- trigonal magnesium phosphide (Mg3P2) (No. 164): WC calculated minimum direct energy gap 1.770 eV; vs observed: Mg3P2 (Ia-3): band gap 1.6 eV (approximate value)
- Al3AsSb2 (I-4m2), -3% uniaxial strain along [001]: DFT (PBEsol) average volume per atom 27 Å³/atom
- monoclinic Cs2TiF4Cl2 (No. 12), at a pressure of 3 GPa: PET-OMat-S (machine-learned potential) (remark: without LO-TO splitting) highest-frequency Γ mode without LO–TO splitting 569 1/cm
- In2AlGaS4 (Cm): PET-MAD-S 1.6 (machine-learned potential) G_VRH 20.00 GPa, E_VRH 50.21 GPa, Γ-point frequency of the computational cell's topmost phonon branch 462.7 1/cm, excess enthalpy over a mechanical mixture of Ima2 InAlS2 and Ima2 InGaS2 2.021 meV/atom, VRH Poisson's ratio 0.255, vL (polycrystal) 3.956 km s⁻¹
- A15 Cr3Ge, (111) in-plane biaxial strain of -1.5%: DFT (PBEsol) density of states within about 0.2 eV of the Fermi energy 0.734 states/eV per atom, strain energy Es 7.858 meV/atom, average in-plane stress (tensile positive) -7.470 GPa
- tetragonal calcium vanadium nickel arsenide (CaVNiAs2) (No. 119), keeping the SrVNiAs2 lattice: PBEsol+SOC net magnetic moment μ 0.2 μ_B/atom
- orthorhombic ordered CdS0.5Te0.5 (No. 31): hybrid DFT (HSE06) lattice constant a 4.396 Å, length of lattice vector b 8.837 Å, lattice constant c 6.178 Å, density 5.321 g/cm^3, mean NN distance 2.619 Å, minimum first-shell coordination distance d_min of Cd 2.549 Å
- MgCd2Zn4O7 (Cm): hybrid DFT (HSE06) calculated energy gap 2.2 eV